Calculated properties

Ta4NbMoC3 (P3m1), neutral Ta vacancy (site 1 of 4), 36-atom cell
functional: HSE06 hybrid DFT
density of states within about 0.4 eV of the Fermi energy: 0.266 states/eV per atom

cubic RuIr3 (Pm-3m, no. 221), neutral B interstitial defect (B_i), 32-atom supercell, Ru-rich conditions
functional: PET-OMat-S (machine-learned potential)
E_form: 0.6 eV